First-principles data

crystal & symmetry & system & method & OH adsorption energy (HSE06) [eV] \\
\hline
orthorhombic WBi$_{2}$O$_{6}$ & No. 19 & (101) face, slab: large & the study of adsorption in HSE06 (starting from r²SCAN's structures) & 1.59 \\
orthorhombic V$_{4}$MgO$_{8}$ & No. 44 & (110) face & the study of adsorption in HSE06 (starting from r²SCAN's structures) & 0.23 \\
orthorhombic AlNdCaO$_{4}$ & No. 65 & (010) face & the study of adsorption in HSE06 (starting from r²SCAN's structures) & 1.53 \\
ramsdellite TiO2 & Pnma & (001) surface & the study of adsorption in HSE06 (starting from r²SCAN's structures) & 2.17 \\